Calculations on crystalline Ta$_{3}$NbC$_{4}$ in contact with HfO$_{2}$ with r2SCAN meta-GGA (remark: a learned potential made the glass; this method failed its lab check) yield an effective gate work function φ$_{m}$,eff of 3.978 eV.